Compound	Space group	Case	Functional	Remark	Result
Hg2Cd3Se5	R3m	-	r²SCAN+rVV10	-	atomic volume 28.6 Å3/atom
NiFeCo2Zr2	C2/m	on the lattice of Zr2Co2NiPd	MGGAC	-	net magnetic moment μ 0.65 Bohr magnetons per atom
BiTa5	Cmmm	-	SevenNet-l3i5 (machine-learned potential)	doubtful: it relaxed to a cell whose proportions differ from the given one's by over 8%	polycrystalline shear modulus in the Voigt-Reuss-Hill approximation 22.35 GPa; Hill-averaged Young's modulus 64.21 GPa; ω_max(Γ) of the simulation cell 162.5 cm^-1; Poisson's ratio (Hill) 0.437; longitudinal sound velocity vl (polycrystalline) 3.525 km s⁻¹; polycrystalline transverse sound velocity 1.180 km s⁻¹
SnCd3Se4	I-42m	-	r²SCAN0	-	atomic volume 30.7 Å3/atom